Calculated properties

When Ba1 Li4 P2 in I41/amd is calculated with AM05, the mh* (harmonic average over directions) is 2.745 mₑ.

We ran PBE on In3 La4 O12 Sc1 in P-1 (remark: doubtful) and found that its mh* (harmonic average over directions) is 2.977 mₑ.

We ran LDA on yttrium(III) fluoride in Pm-3m (remark: doubtful) and found that its mh* (harmonic average over directions) is 4.440 mₑ.

When a free-standing 2D crystal of 3R-moly disulfide in R3m (4L) is calculated with vdW-DF2, the mh* (harmonic average over directions) is 0.846 mₑ.

We ran r2SCAN on Bi1 Li4 O12 Ta1 V2 in R3 and found that its mh* (harmonic average over directions) is 1.757 mₑ.

When Mg2 O4 Zr1 in I-42d is calculated with r2SCAN, the mh* (harmonic average over directions) is 1.687 mₑ.

When a free-standing 2D crystal of Bi1 Sb3 Se4 Te2 in Pm (2L) is calculated with r2SCAN+D3(BJ), the mh* (harmonic average over directions) is 0.948 mₑ.

When SnSiGe4N8 in C2/m is calculated with PBEsol, the mh* (harmonic average over directions) is 0.767 mₑ, the G_Hill is 160.3 GPa, the E_Hill is 389.3 GPa, the highest Gamma-point phonon wavenumber of the calculated cell is 821.9 1/cm and the energy of mixing ΔE_mix (reference states: SnGe2N4 and SiGe2N4, both in space group Imma) is 32.56 meV/atom.

We ran PBEsol on ordered In0.4Al0.6P0.2As0.8 in Imm2 and found that its mh* (harmonic average over directions) is 0.168 mₑ, its G_Hill is 34.59 GPa and its E_Hill is 88.77 GPa.

When Al1 Cd1 In1 Te4 in I-4 is calculated with r2SCAN, the mh* (harmonic average over directions) is 0.307 mₑ.

We ran GLLB-SC on Zn2SiGeN4 in Pc (remark: doubtful) and found that its mh* (harmonic average over directions) is 1.170 mₑ.

We ran PBE on ordered SrHf0.75Zr0.25O3 in P4/m (remark: doubtful) and found that its mh* (harmonic average over directions) is 2.507 mₑ.

When InGaSe2 in P-3m1 is calculated with LDA (remark: doubtful: the gap is so narrow that the bands may be inverted), the mh* (harmonic average over directions) is 0.075 mₑ.

We ran PBE on ordered CdSe0.1S0.1Te0.8 in Cm and found that its mh* (harmonic average over directions) is 0.125 mₑ and its energy of mixing ΔE_mix (reference states: Cd5SeTe4 and Cd5STe4, both in space group R3m) is -0.373 meV/atom.

We ran PBEsol on Al4 Ge1 O8 in C2/m and found that its mh* (harmonic average over directions) is 4.093 mₑ.

We ran LDA on K5NaSb2 in P3m1 (remark: doubtful) and found that its mh* (harmonic average over directions) is 1.241 mₑ.